Crystal & Theory & Remark & Activation barrier from the adsorbed reactant [eV] \\
\hline
dissociation of cyclo[CH₂CH₂CHCHCH]* into CpH* and H* on the Mo(321) surface & r2SCAN+rVV10//rev-vdW-DF2 & the same calculation in rev-vdW-DF2 missed its lab check & 0.35 \\
CH₂CCC* dissociation into CH₂C* and C2* on Ru(101̄5) & r2SCAN+rVV10//rev-vdW-DF2 & the same calculation in rev-vdW-DF2 missed its lab check & 0.96 \\